DFT results

Task: estimate the r2SCAN+D3(BJ) result for a 2D slab of orthorhombic Sc2O2ClBr in Pmm2 (3 layers).
Answer: electron effective mass 1.17 m_e

Q: What does GGA-PBEsol give for monoclinic SrCa5Ga4P8 (strontium calcium gallium phosphide) in C2?
A: The electron effective mass is 0.37 m_e.

Q: What does HSE06+D3(BJ) give for monoclinic Ga6Se5S in Cm (remark: doubtful)?
A: The electron effective mass is 0.17 m_e.

Task: estimate the AM05 result for Sr2Te3Se3 in Cm.
Answer: electron effective mass 0.58 m_e

Q: What does r2SCAN meta-GGA give for rhombohedral ordered Si0.125Ge0.875N2 in R-3 (remark: doubtful)?
A: The electron effective mass is 0.53 m_e.

Task: estimate the r2SCAN meta-GGA result for trigonal Ra2SrCd6As6 (radium strontium cadmium arsenide) in P-31m.
Answer: electron effective mass 0.05 m_e

Q: What does optPBE-vdW give for monoclinic Hg2Zn8S2Te5Se3 in C2?
A: The electron effective mass is 0.05 m_e.

Q: What does r2SCAN meta-GGA give for orthorhombic BaSrPbF6 (barium strontium lead fluoride) in Imm2?
A: The electron effective mass is 0.90 m_e.

Q: What does rVV10 give for a 2D slab of monoclinic ordered MoSe1.5Te0.5 in C2/m (2 layers)?
A: The electron effective mass is 0.66 m_e.

Q: What does GGA-PBEsol give for tetragonal FrNa2SbS4 in I-42m?
A: The electron effective mass is 0.43 m_e.

Q: What does r2SCAN meta-GGA give for orthorhombic Ba3SrSe3Te in Pmmm (remark: doubtful)?
A: The electron effective mass is 0.40 m_e.

Q: What does r2SCAN+D3(BJ) give for a 2D slab of rhombohedral VTe2H in R3m (1 layer)?
A: The electron effective mass is 0.59 m_e.

Q: What does GGA-PBEsol give for CdZnSe2 in Pmn21?
A: The electron effective mass is 0.07 m_e.

Task: estimate the r2SCAN meta-GGA result for monoclinic Tl2ReCl2Br4 in C2/m (remark: not the ground state).
Answer: electron effective mass 1.18 m_e

Task: estimate the GAM result for RbCaBrI2 in P21/m.
Answer: electron effective mass 0.35 m_e

Task: estimate the r2SCAN+rVV10 result for rhombohedral molybdenum disulphide.
Answer: electron effective mass 0.66 m_e
Experimentally, MoS2 (P63/mmc) has an electron mass of 0.85 m_e (approximate, electron-doped surface layer, density of order 1e13 cm-2, ARPES).

Q: What does DFT-LDA give for half-Heusler ZrPdGe in F-43m?
A: The electron effective mass is 0.70 m_e.

Q: What does DFT-LDA give for tetragonal ordered Ba0.8Ca0.2F2 in I4/m?
A: The electron effective mass is 0.49 m_e.

Q: What does GGA-PBEsol give for orthorhombic ScGa3Al2P6 (scandium gallium aluminum phosphide) in C222?
A: The electron effective mass is 0.44 m_e.

Q: What does vdW-DF-C09 give for a 2D slab of monoclinic Hf4PtS10 (hafnium platinum sulfide) in C2/m (2 layers)?
A: The electron effective mass is 0.66 m_e.

Task: estimate the r2SCAN meta-GGA result for tetragonal CuAl2AsSe2 in I-4m2.
Answer: electron effective mass 0.21 m_e

Q: What does GGA-PBEsol give for monoclinic Hf3TiNi4Ga2Bi2 in C2?
A: The electron effective mass is 0.57 m_e.

Task: estimate the r2SCAN meta-GGA result for orthorhombic KZrF5 (potassium zirconium fluoride) in Immm (remark: doubtful).
Answer: electron effective mass 2.82 m_e

Q: What does r2SCAN meta-GGA give for triclinic In4AlGa7P6As6 in P1?
A: The electron effective mass is 0.10 m_e.